Compound, System, Functional, Remark, Harmonic vibrational frequency (intensity-weighted average) [1/cm]
α-cristobalite SiO2(101) surface with 4.9 single silanol groups per nm², "band of the O-H stretch of weakly hydrogen-bonded OH bonded to Si (the higher in wavenumber of 2 such; 2 modes per cell) at the reacting site before the step O-H* + SiMe3(OEt) → O-SiMe2(OEt)* + CH4, cell area 1.6 nm²", PBEsol, such values missed their lab check in r2SCAN+rVV10, 3589